Simulation summary

Within r²SCAN molecular dynamics, the recoil ejection of SiCl3 from the surface of hydrogen-terminated silicon (111) surface (one H per topmost atom) after uptake of 3.5 HCl per square nanometer (kick along the outward normal to the group SiCl3 as a whole, which has 1 Si-Si bond to the surface and whose Si lies 1.10 Å below the highest atom, 1.15 nm² cell at 0 K, one trajectory after a recoil of 3.779 eV) is found to have a kinetic energy of the SiCl3 centre-of-mass motion normal to the surface after 22.79 fs of 3.14 eV, a kinetic energy of the SiCl3 centre-of-mass motion normal to the surface after 49.19 fs of 2.13 eV, a kinetic energy of the SiCl3 centre-of-mass motion normal to the surface after 82.19 fs of 1.10 eV and a kinetic energy of the SiCl3 centre-of-mass motion normal to the surface after 137.19 fs of 0.22 eV.